First-principles data

According to HSE06, a N vacancy adjacent to Sc on the Al site (V_N–Sc_Al) in wurtzite AlN (space group P6_3mc) (minimum-energy configuration at every charge state) (remark: not checked against measurements) has a lowest principal value of the elastic dipole (positive if it expands the crystal) (charge +1, Fermi level at the valence band top) of 3.1 eV, a middle principal value of the elastic dipole (positive if it expands the crystal) (charge +1, Fermi level at the valence band top) of 5.8 eV and a highest principal value of the elastic dipole (positive if it expands the crystal) (charge +1, Fermi level at the valence band top) of 8.5 eV.